Simulation summary

CdTlAs3O6 in R3, No. 146 | r2SCAN | εs: 9.1
double perovskite Ba2ScNbO6, under an applied pressure of 16 GPa | PBE0 | computed Eg^dir: 5.149 eV
Nb3CrMo4 in P4/mmm | HSE06 | computed band gap Eg: 0.00 eV
trirutile ZnTa2O6, +3% [001] uniaxial strain, lateral dimensions fixed | r2SCAN+D3(BJ) | computed Eg^dir: 3.291 eV; vs experiment: unstrained ZnTa2O6 (Pbcn): band gap = 4.36 eV
A15 V3Sn in Pm-3n, No. 223, +1% biaxial (001) strain at constant perpendicular cell length | r2SCAN (remark: without LO-TO splitting) | highest Γ-point phonon frequency: 256 cm-1
Sn2SeS3 in R-3m | SCAN | computed band gap Eg: 1.08 eV
WMo2 in P-1, No. 2, (010) biaxial strain, ε = +3% | r2SCAN+SOC | volume: 16.3 Å^3/atom
CaPb4Se3S2 in Cm, No. 8 | PET-OMat-S (machine-learned potential) | bulk modulus: 49 GPa
CoGa2 in P4/mmm, No. 123 | r2SCAN | lattice parameter along the a axis: 4.086 angstrom | lattice constant c: 2.625 angstrom | density: 7.518 g/cm^3 | average nearest-neighbor distance ⟨dNN⟩: 2.428 angstrom | d_min(Co–first shell): 2.428 angstrom | largest Co–ligand distance in the first coordination shell: 2.625 angstrom
Ga4PNAs2 in Pm, No. 6 | r2SCAN | mean nearest-neighbour (NN) distance of nitrogen for a coordination number of 4: 2.070 angstrom | mean nearest-neighbour (NN) distance of phosphorus for a coordination number of 4: 2.323 angstrom
Sc3FeO in Pm-3m, No. 221, (111) biaxial strain, ε = -1.5% | r2SCAN+rVV10 | volume: 16.0 Å^3/atom
CsPd2H in Fd-3m, No. 227 | PBEsol0 | computed band gap Eg: 2.35 eV
ordered AlSCl0.5Br0.5 in Cm, No. 8, +2.4% biaxial (010) strain at constant perpendicular cell length | HSE06+D3 | computed band gap Eg: 4.45 eV
HfC2 in P6/mmm, No. 191, fixed HfB2 cell | rev-vdW-DF2 | DOS within ~0.2 eV of EF: 0.307 states/eV per atom | average vF: 8.247 10⁵ m/s
SnTaF6 in Fm-3m, No. 225, fixed FeTaF6 cell | r2SCAN (remark: without LO-TO splitting) | highest Γ-point phonon frequency: 782 cm-1
Ta2SiGe3 in C2 | WC | DOS within ~0.2 eV of EF: 0.302 states/eV per atom
HP-Bi2O3, (10-10) biaxial strain, ε = +0.8% | PBEsol | frequency of the lowest Γ-point optical mode (negative values denote imaginary frequencies): 41.44 cm-1 | mean electronic dielectric constant ε∞: 7.630 | long-wavelength refractive index n∞ averaged over polarisation directions: 2.762; vs experiment: unstrained Bi2O3 (cubic): refractive index = 2.42 (at 589 nm)
Ti2WCu in Fm-3m, No. 225 | LDA | volume: 14.2 Å^3/atom
ordered Ga0.75Al0.25P0.25As0.75 in Pmm2, No. 25, -1.5% uniaxial deformation along [010] | DD-r2SCANH | computed band gap Eg: 1.86 eV
CdZnSn in P63mc | PET-MAD-S 1.6 (machine-learned potential) | frequency of the lowest Γ-point optical mode (negative values denote imaginary frequencies): 37.99 cm-1
NbW4Mo in C2/m, -3% uniaxial strain along [010] | r2SCAN | volume: 16.0 Å^3/atom
chalcopyrite MgSiAs2 | PET-OMAD-S (machine-learned potential) | frequency of the lowest Γ-point optical mode (negative values denote imaginary frequencies): 66.04 cm-1
MgSc3Co2 in P4/mmm, No. 123 | HSE06 | C44: 64.33 GPa | maximum atom-resolved spin moment: 1.609 Bohr magnetons | Voigt-Reuss-Hill Poisson ratio ν_VRH: 0.190 | longitudinal sound velocity vl (polycrystalline): 5.845 km/s | transverse wave speed cT in a polycrystalline solid: 3.615 km/s | elastic-constant Debye temperature TD: 445.2 K
BaLaCa2Pt in P4/mmm, on the lattice of BaSrCa2Pt | PBEsol | DOS within ~0.2 eV of EF: 0.866 states/eV per atom | polarization-averaged intraband plasma energy: 2.633 eV | free-carrier plasma energy in the ab plane: 2.494 eV | unscreened plasma frequency along c: 2.892 eV | orientation-averaged ρλ product: 27.58 10⁻¹⁶ Ω m² | ρ0λ within the basal plane: 30.82 10⁻¹⁶ Ω m²
Zn2OS in Pmmn, No. 59 | SevenNet-0 (machine-learned potential) | largest normal-mode wavenumber at the simulation cell's Brillouin-zone center: 477.6 cm-1
Ti5WCu2 in I4/mmm, No. 139 | r2SCAN+SOC | DOS within ~0.2 eV of EF: 1.225 states/eV per atom
layered LiMoO2 in R-3m, No. 166 | PBEsol+DMFT | maximum PM-phase persistent d-shell moment: 0.136 Bohr magnetons | largest instantaneous d-shell moment m_inst: 1.622 Bohr magnetons | mass enhancement m*/m: 1.162
AcLaTl2S4 in P2/m, No. 10 | optB86b-vdW | computed band gap Eg: 2.13 eV
AgTlGeF6 in P312, -3% biaxial strain in the (0001) plane | HSE06 | computed Eg^dir: 4.958 eV
La2YScO6 in R3, No. 146 | r2SCAN+D3(BJ) | mean electronic dielectric constant ε∞: 4.239 | long-wavelength refractive index n∞ averaged over polarisation directions: 2.059 | birefringence n∥ − n⊥ relative to the optic axis: -0.048
Al2NP in Pmc21, No. 26 | PET-OMAD-S (machine-learned potential) | bulk modulus: 124 GPa
YSi2 in P6/mmm, No. 191, +3.6% uniaxial deformation along [1-100] | SevenNet-0 (machine-learned potential) | frequency of the lowest Γ-point optical mode (negative values denote imaginary frequencies): -44.85 cm-1